DFT results

When Nb substituting for V in SrVSi2O7 in P21/m (1 in 4) is calculated with HSE (remark: doubtful: the run may have ended in a false, metastable or unconverged electronic or spin state), the calculated maximum bandgap in the neighbourhood of the Fermi energy is 2.196 eV, the calculated highest occupied to lowest unoccupied eigenvalue gap is 2.196 eV and the net magnetic moment of the simulation cell (spin only) is 2 μ_B.